Simulation summary

crystal	space group	case	method	remark	result
Ru	P63/mmc, #194	P bound to a monovacancy, equilibrium vacancies, 1 bar P2, compound formation excluded	PBEsol on rescaled r2SCAN geometries	not checked against measurements; beyond the dilute limit, so only a formal value	log10 of the solubility in P atoms per host atom (100 °C) 9.8; log10 of the solubility in P atoms per host atom (400 °C) 3.9; log10 of the solubility in P atoms per host atom (800 °C) 1.3
Ir	Fm-3m, #225	interstitial P, in equilibrium with P2 at 1 bar, compound phases excluded	RPBE on rescaled r2SCAN geometries	not checked against measurements; the small cell strains the interstitial, raising its energy	log10 of the solubility in P atoms per host atom (100 °C) -37.7; log10 of the solubility in P atoms per host atom (400 °C) -23.2; log10 of the solubility in P atoms per host atom (800 °C) -16.5
Cu	Fm-3m	P trapped at a vacancy, vacancies in equilibrium, under 1 bar each of PH3 and H2, if no compound forms	RPBE on rescaled r2SCAN geometries	not checked against measurements; beyond the dilute limit, so only a formal value	log10 of the solubility in P atoms per host atom (400 °C) -1.0; log10 of the solubility in P atoms per host atom (800 °C) 0.1